DFT results

BaPdTe (P213) was studied in r2SCAN, where its net spin moment equals 0.0 Bohr magnetons per atom.
Within r2SCAN, monoclinic CdTh(PO4)2 (Pc, no. 7) is found to have a net spin moment of 0.0 Bohr magnetons per atom.
Within r2SCAN, tetragonal Pt5CdP (P4/mmm, no. 123) is found to have a net spin moment of 0.0 Bohr magnetons per atom.
tetragonal NaCa2 (I4/mmm, no. 139) was studied in PBEsol, where its net spin moment equals 0.0 Bohr magnetons per atom.
TiVOs2 (Fm-3m) was studied in PBE, where its net spin moment equals 0.0 Bohr magnetons per atom.
Within r2SCAN, rhombohedral LaScZr (R3m, no. 160) is found to have a net spin moment of 0.0 Bohr magnetons per atom.
Within r2SCAN, MgTeO4 (P21/c) is found to have a net spin moment of 0.0 Bohr magnetons per atom.
monoclinic Na3LuF6 (Cm, no. 8) was studied in r²SCAN+rVV10, where its net spin moment equals 0.0 Bohr magnetons per atom.
KNa2 (Imma) was studied in r2SCAN, where its net spin moment equals 0.0 Bohr magnetons per atom.
Within r²SCAN+rVV10, monoclinic Na4CuAgSb2 (C2/m, no. 12) is found to have a net spin moment of 0.0 Bohr magnetons per atom.
Within r²SCAN+rVV10, monoclinic LiSn(NH2)3 (P21/c, no. 14) is found to have a net spin moment of 0.0 Bohr magnetons per atom.
Within HSE06, cubic PtBe2 (Fm-3m, no. 225) is found to have a net spin moment of 0.0 Bohr magnetons per atom.